In$_2$GaSb$_3$ (space group Imm2) by PET-MAD-S 1.6 (machine-learned potential) → modulus of rigidity (Hill average) 23.43 GPa, VRH-averaged elastic modulus E 59.66 GPa, polycrystalline Poisson's ratio ν (Hill average) 0.273, theoretical Vickers hardness (H$_v$, empirical model) 3.538 GPa, longitudinal sound speed in the polycrystalline material 3.662 km/s, S-wave velocity of the polycrystalline material 2.046 km/s